Simulation summary

Compound & Symmetry & Theory & Theoretical energy gap [eV] \\
\hline
BiSbF8 & P-1 & HSE06 & 5.97 \\
ZnIn3As3Se & R3m & HSE06 with spin-orbit coupling & 0.72 \\
Zn3(BO3)F3 & P63/m & HSE06 & 5.38 \\
Cu24As7S32At & Cm & r2SCANh & 0.95 \\